Simulation summary

OH-terminated α-cristobalite SiO2(101) with 4.9 single Si-OH groups per nm², band of the symmetric B-Cl stretch of Cl bonded to B (mixed with the skeletal bend at B bonded to two Cl and O; motion of the slab's own bonds; one mode per cell) at the reacting site after the step O-H* + BCl3 → O-BCl2* + HCl, 1.6 nm² cell by PBEsol (remark: not checked against measurements; the product may have lower forms; less sure, as it couples to atoms that were held; rough, from few k-points) -> infrared band strength per cell, summed over the two in-plane axes 0.6 km/mol